Calculated properties

According to r²SCAN+rVV10, an O atom (in C6H20HfN3O3Zr; bonded to H and Hf; accepting an H bond from O) of the adsorbed product of the step Hf-O-H* + Zr(NMe2)4 → Hf-O-Zr(NMe2)3* + HNMe2 (earlier: HfCl4 binds at O-H and loses Cl as HCl, then H2O replaces the grafted group's Cl with OH, releasing HCl (three times)) on α-cristobalite SiO2(101) with 4.9 single silanols per nm² (coverage 0.61 per nm²) (remark: the product may have lower forms) has a bond length O-H of 0.96 Å, a bond length O-Hf of 1.98 Å, a hydrogen-bond length from H to its acceptor (accepted from O) of 1.79 Å and a height above the adsorbate-free surface's top heavy atom of 1.6 Å.

At the r²SCAN+rVV10 level, a surface O atom (bonded to H and Al, and to Al of the adsorbate; 0.1 Å below the adsorbate-free surface's top heavy atom) beside intact adsorbed AlCl3 on amorphous Al2O3 bearing 7.2 OH groups per square nanometer (adsorbate coverage of 0.90 per nm²) (remark: one small patch, and a learned potential made the glass; the surface is metastable, as it has a lower form; a bond of the surface opens) shows a bond length O-H of 0.97 Å, a bond length O-Al of 1.84 Å and a bond length O-Al (to the adsorbate) of 1.80 Å.